Simulation summary

HSE06 hybrid DFT predicts that Cs2 Pd1 S12 Si5 [I4/mcm] has a calculated energy band gap of 3.2 eV.

r2SCAN meta-GGA predicts that wurtzite MnO [P63mc] has a calculated energy band gap of 0.7 eV. As measured, MnO (Fm-3m) has a band gap of 3.7 eV.

HSE06 hybrid DFT gives InGa2S3 [C2/c] a calculated energy band gap of 2.3 eV.

HSE06 hybrid DFT predicts that B2 O3 [P-6] has a calculated energy band gap of 7.5 eV. In the lab, B2 O3 (phase not stated) shows a band gap of 9.0 eV.